First-principles data

Formula & Space group & System & Method & Remark & Voronoi spin population of the atom [electrons] \\
\hline
4H-SiC & P6₃mc & carbon monovacancy next to phosphorus incorporated on the carbon sublattice, 4H polytype, charge 0, spin 1/2, on the hexagonal site of C and the quasi-cubic site of C, about Cs symmetry, nucleus: Si with 4 C at 1.88 to 1.90 Å, 3.11 Å from the atom with the most spin, mean of 2 alike & DD-PBE0 on HSE06 geometries & this charge is never the stable one & 0.014 \\
Si & - & germanium in an interstitial position, charge +1, spin 1/2, about C3v symmetry, nucleus: Ge with 7 Si at 2.46 to 2.71 Å, part of the defect and with the most spin & r²SCAN on HSE06 geometries & this charge is never the stable one; probably depends on the cell's size & 0.168 \\
monoclinic HfO₂ & - & gold incorporated on the hafnium sublattice, charge -2, spin 1/2, about C1 symmetry, nucleus: Au with 4 O at 2.06 to 2.23 Å, part of the defect and with the most spin & r²SCAN on HSE06 geometries & - & 0.522 \\
α-quartz SiO₂ & P3₂21 & phosphorus incorporated on the silicon sublattice next to carbon incorporated on the oxygen sublattice, charge +1, spin 1, about C1 symmetry, nucleus: P with 3 O at 1.53 Å and 1 C at 1.71 Å, part of the defect, 1.71 Å from the atom with the most spin & DD-PBE0 on HSE06 geometries & - & 0.061 \\